Computed values

Task: estimate the ωB97X-D3(BJ) result for gaseous PH(OH)⁻ (singlet, anion of: hydrido(hydroxo)phosphorus).
Answer: phosphorus–hydrogen distance (centre to ligand) 1.440 Å, R_P–O 1.754 Å and hydrogen–phosphorus–oxygen angle 97 °

Task: estimate the PBEsol ΔSCF on r²SCAN+rVV10 geometries result for a C atom (in C3H7O; bonded to 3 H and C; C-C 1.54 Å) of reacted iPrOH (split into C3H7O (on Al) and H (on N)) on bare AlN(10-10) (coverage 1.08 per nm²) (remark: not checked against measurements; other products may be lower).
Answer: core-level C 1s binding-energy shift (relative to C bonded to 3 H and C in gaseous iPrOH) -0.98 eV

Task: estimate the HSE result for Sn on Ga's site next to interstitial F in InGaZnO4 (P2/m) (Ga and Zn ordered in rows, charge +1, spin 1/2, about Cs symmetry, nucleus: In with 6 O at 2.16 to 2.26 Å, 5.15 Å from the atom with the most spin).
Answer: quadrupolar coupling constant C_Q of ¹¹⁵In 209 MHz, EFG asymmetry parameter η 0.49, N↑ − N↓ in the atom's Voronoi cell -0.001 electrons and integrated p spin density inside the atomic PAW sphere -0.001 electrons

Q: What does r²SCAN+rVV10 give for the reaction H* + H* → H2(g) (recombinative desorption) at neighbouring atoms of two dimers in one row (Si-H and Si-H) on otherwise pristine Si(001)-2×1 surface except for one P atom located just underneath the site (surface cell area 2.36 nm²) (remark: a bare dimer is flat rather than buckled in some state; its electronic state is in doubt)?
A: The ZPE correction to the barrier is -0.09 eV.

Q: What does r²SCAN ΔSCF on HSE06 geometries give for an O atom (bonded to 1 Si at 1.60 Å and 1 Ga at 1.82 Å with an angle of 142°; 1.5 Å into the amorphous SiO2 from the interface) in a stack of β-phase Ga2O3(-201) with an amorphous SiO2 overlayer (remark: atoms' shifts narrowly missed their lab check; one small model of the interface; includes this model's interface dipole)?
A: The O 1s core-level shift (CLS) referenced to the mean binding energy within the β-phase Ga2O3 is -0.04 eV.

Q: What does HSE give for F at an interstitial site in bixbyite In2O3 (ground-state structure at each charge state q) (remark: not checked against measurements)?
A: The min eig(P_ij), elastic dipole tensor, q = -1, E_F − E_VBM = 0 (positive for expansion) is 4.5 eV, the intermediate principal component of the defect elastic dipole in charge state -1, Fermi energy at the valence-band maximum, positive for a defect that expands the host is 8.7 eV and the highest elastic dipole principal value for the defect with charge -1, Fermi level at the top of the valence band (expansion positive) is 8.7 eV.

Q: What does r²SCAN-D4/SMD//B3LYP-D4 with no outer waters give for the aqueous half-reaction [MoO2F2(OH)]⁻ + H⁺ + e⁻ ⇌ [MoOF2(OH)2]⁻ (remark: the same calculation in ωB97M-V/SMD missed its lab check; the method's mean absolute error on like measurements is 0.26 V)?
A: The standard reduction potential vs. SHE is -0.15 V.

Task: estimate the HSE06-D3//r²SCAN+rVV10 result for TMA on Si(111) terminated by one Cl per top-layer Si atom (coverage 0.87 per nm², reacted: split into AlC2H6Cl (with Cl from the surface, unbound) and CH3 (on Si), 1 Al-C bond opened) (remark: not checked against measurements; counts from the monomer, though the vapour can be largely dimers; other products may be lower).
Answer: ΔE_ads, reactive, from the gas phase (exothermic < 0) -1.50 eV

Q: What does GGA-PBEsol give for a Pt atom occupying a Ru lattice site in RuSi (Pm-3m, #221) (remark: not checked against measurements)?
A: The ΔE_f relative to the most stable Pt site (Ru-rich limit set by E_f = 0 for a native defect) is 0.00 eV, the ΔE_f relative to the most stable Pt site (Si-rich limit set by E_f = 0 for a native defect) is 0.00 eV and the formation energy relative to the most stable Pt site, at the midpoint of the chemical potential range is 0.00 eV.

Q: What does ωB97M-V without VV10//ωB97X-D3(BJ) give for gaseous SeMe(SH) (name: methyl(sulfanyl)selenium) (remark: not checked against measurements)?
A: The average static electronic dipole polarizability is 9.64 Å3.

Task: estimate the r²SCAN+rVV10 result for antipolar orthorhombic (Pbca) Hf0.5Zr0.5O2 with Gd on 18.8% of the cation sites and compensating vacancies on 4.69% of the O sites (stress-free, one quasi-random Hf13Zr13Gd6O61 cell) (remark: not checked against measurements; the polar phase is strongly distorted; a more distorted form of the stress-free polar phase is lower; the antipolar phase is strongly distorted; a more distorted form of the stress-free antipolar phase is lower).
Answer: energy relative to the polar orthorhombic Pca2_1 phase -29.8 meV per formula unit

Task: estimate the a collision-limit estimate on CCSD(T)//PBE0-D3(BJ) result for the gas-phase reaction BiCl2(hmds) → BiCl2 + hmds (hmds: bis(trimethylsilyl)amido) (remark: not checked against measurements).
Answer: common logarithm of an upper bound on the high-pressure-limit rate constant in s⁻¹ at 200 °C -9.2, common logarithm of an upper bound on the high-pressure-limit rate constant in s⁻¹ at 300 °C -4.0 and common logarithm of an upper bound on the high-pressure-limit rate constant in s⁻¹ at 400 °C -0.3

Task: estimate the scalar-relativistic ωB97M-V result for an isolated S⁰–Bi⁰ atom pair (zero of energy at infinitely separated atoms, lowest electronic state obtained) (remark: not checked against measurements).
Answer: interaction energy ΔE_int at 0.3 Å 7811.5 eV, interaction energy ΔE_int at 0.35 Å 5286.1 eV, interaction energy ΔE_int at 0.4 Å 3688.0 eV, interaction energy ΔE_int at 0.45 Å 2633.9 eV, interaction energy ΔE_int at 0.5 Å 1927.3 eV and interaction energy ΔE_int at 0.6 Å 1104.7 eV

Q: What does HSE06-D3(BJ)//r²SCAN+rVV10 give for the ligand transfer F* + HCl → Cl* + HF, which hands Cl to a top Sc atom (originally bonded to 5 F) on fivefold-coordinated site on ScF3(100) (surface unit cell of 1.62 nm²) (remark: r2SCAN+rVV10 missed its lab check on barriers; a barrierless path may exist; a higher saddle may lie on the way; a lower path may exist; the saddle covers only a later part of the step; the saddle covers only part of the step; the saddle may be that of another motion)?
A: The energy barrier of the back reaction from the adsorbed products is 0.29 eV.

Q: What does ωB97X-D3(BJ) give for gaseous IrF(CO)⁻ (doublet, anion of: carbonylfluoroiridium)?
A: The net Hirshfeld charge on the Ir atom is -0.21 e, the net Hirshfeld charge on the F atom is -0.43 e, the charge on the carbonyl ligand from Hirshfeld population analysis is -0.36 e, the Hirshfeld spin on Ir is 1.06, the Hirshfeld spin on F is 0.01 and the Hirshfeld spin density on the CO ligand is -0.06.

Task: estimate the transition-state theory on ωB97M-V//r²SCAN+rVV10 result for the reaction O-[C3H9Si]* + Ru(EtCp)2 → O-Ru(EtCp)* + [C3H9Si]EtCp (Ru(EtCp)2 = bis(ethylcyclopentadienyl)ruthenium) at a full inhibitor layer of (dimethylamino)trimethylsilane (bound by SiMe3(NMe2) + H* → SiC3H9* + C2H7N; 3.4 per nm²) on amorphous TiO2 with 4.1×10¹⁴ OH/cm² (cell footprint 1.46 nm², gas pressure set to 10 Pa) (remark: not checked against measurements; a higher saddle may lie on the way; one patch of a glass that a learned potential made; with estimated vibrations).
Answer: log10(r_net / s⁻¹) per site at 150 °C, competing reactions neglected -43.1, log10(r_net / s⁻¹) per site at 250 °C, competing reactions neglected -35.2 and log10(r_net / s⁻¹) per site at 350 °C, competing reactions neglected -29.8